DFT results

DFT-PBE predicts that B2 TiPd (Pm-3m) has a ΔEf of -0.46 eV per atom.
DFT (r2SCAN) gives trigonal BaSi2 (P-3m1) (remark: doubtful) a Fermi-surface average of vF of 5.711 10⁵ m/s.
MACE-MPA-0+D3(BJ) (machine-learned potential) predicts that CdZnS2 (P3m1) (+3% biaxial strain in the (11-20) plane) has a V/N of 23.0 A^3/atom.
DFT-PBE gives W4GaTe8 (F-43m) a V/N of 25.4 A^3/atom.